* CuAl2S3I (No. 8), uniaxial [100] strain of +1.5%: HSE06 longest distance from I to its first shell of neighbours 2.688 Å, mean transverse strain -0.269 %